USbSe (space group P4/nmm, tetragonal) by DFT (LDA) (remark: doubtful: it includes the strain energy of another functional's geometry) → heat of formation -0.68 eV per atom
Pb2CdSnSe2S2 (space group Pm, monoclinic), 1 + 1 superlattice by MACE-MPA-0 (machine-learned potential) → heat of formation -0.49 eV per atom